Calculated properties

PBEsol run on BaVSe3 in P63/mmc, spins ferromagnetic finished: density of states within about 0.2 eV of the Fermi level = 0.851 states/eV per atom, spin polarisation near the Fermi level = 70.17 %, largest spin moment on one atom = 0.904 μB